GGA-PBEsol gives substitutional Mg (Al site) at the 1/2⟨110⟩ dislocation of 60° character in Al (space group Fm-3m) (Burgers vector 1/2⟨110⟩, line along ⟨110⟩, glide plane (111), one defect per 8.5 Å of line) a bulk value of the shortest Mg bond length of 2.86 Å and a net charge on the magnesium atom from Löwdin population analysis, in the bulk of 1.49 e.